First-principles data

| Compound | Space group | Functional | net magnetization [Bohr magnetons per atom] |
|---|---|---|---|
| LaBiCu2S4 | P2_1, no. 4 | DFT (r2SCAN) | 0.00 |